Formula	Case	Method	Remark	Result
Ge substituting for one Pd atom in the first layer of the Pd(100) surface	-	rev-vdW-DF2	-	Ge height above the topmost atoms of the clean surface -0.17 Å; off-center displacement of Ge 0.17 Å; minimum Ge–Pd interatomic distance 2.63 Å; Ge Bader charge 0.48 e; maximum displacement of the host atoms 0.11 Å
single Ge_Sc defect 4.8 Å beneath the Sc-terminated ScSi(010) surface	axes c < a < b	rev-vdW-DF2	run without spin, though it may be magnetic	Ge height above the topmost atoms of the clean surface -4.63 Å; off-center displacement of Ge 0.20 Å; minimum Ge–Si interatomic distance 2.65 Å; Ge Bader charge -0.09 e; maximum displacement of the host atoms 0.10 Å
Ge in place of one Ru atom 2.3 Å below the stepped Ru(10-15) surface	-	rev-vdW-DF2	-	Ge height above the topmost atoms of the clean surface -2.36 Å; off-center displacement of Ge 0.07 Å; minimum Ge–Ru interatomic distance 2.55 Å; Ge Bader charge 0.35 e; maximum displacement of the host atoms 0.10 Å
Ge substituting for one Si atom at a depth of 2.8 Å in Si/Ti-terminated C54-TiSi2(131)	axes a < b < c	rev-vdW-DF2	-	Ge height above the topmost atoms of the clean surface -2.82 Å; off-center displacement of Ge 0.01 Å; minimum Ge–Si interatomic distance 2.55 Å; minimum Ge–Ti interatomic distance 2.57 Å; Ge Bader charge -0.59 e; maximum displacement of the host atoms 0.09 Å